Simulation summary

crystal, space group, system, functional, remark, result
HfZr2NbN4, R3m, -, DFT-PBEsol, -, B0 286 GPa
orthorhombic BaScAuS₃, Cmcm, -, DFT-PBEsol, without LO-TO splitting, top zone-centre optical mode 325 cm^-1
tetragonal MgYSn₂, I4/mmm, "neutral antisite Mg on the Sn sublattice (Mg_Sn), supercell size: 36 atoms, reference: pure elements", SevenNet-0 (machine-learned potential), doubtful: it relaxed to a cell whose proportions differ from the given one's by over 8%, E_form 0.39 eV
2H-WS₂, P6₃/mmc, "Lu incorporated on the W sublattice (Lu_W), 1 out of 8", rVV10, -, substitution energy 0.58 eV
trigonal Sc₂Rh₃Ga, P-3m1, "(10-10) surface plane, slab thickness = 11.4 Å", vdW-DF2, -, DOS within ~0.2 eV of EF 0.475 states/eV per atom
trigonal Co₂PtTe₆, P-31m, "(11-20) surface plane, slab thickness = 13.4 Å", DFT-HSE06, doubtful: it includes the strain energy of another functional's geometry, surface energy per unit area 0.81 J/m^2
tetragonal Zr₄N₃, I4/mmm, "(100) surface plane, slab thickness = 4.5 Å", DFT-HSE06, -, computed band gap Eg 0.00 eV
orthorhombic TaPd₂, Immm, -, r²SCAN+SOC, -, DOS within ~0.4 eV of EF 0.560 states/eV per atom
Sr3Lu4O9, R3, "Ti substituting for Lu (site 3 of 4), 1 in 8", DFT-HSE06, -, unit-cell edge length a 5.832 angstrom; unit-cell parameter c 24.58 angstrom; average distance from the dopant site to its 6 nearest neighbors 2.108 angstrom; relative change in volume per atom -2.080 %
SrMgInAl2, Imm2, "Ca substituting for Sr, 1 in 9", r²SCAN+SOC, -, substitution energy 0.26 eV
Nb4CrN5, I4/m, "(001) surface, 8.6 Å film", PBEsol+DMFT, -, largest lasting magnetic moment of any d shell in the paramagnetic regime 3.778 Bohr magnetons; maximum instantaneous local moment of a d shell 3.905 Bohr magnetons
Ca4Cu8SiGeAs6, I-42m, -, DFT-r2SCAN, -, formation energy from the elements -0.56 eV/atom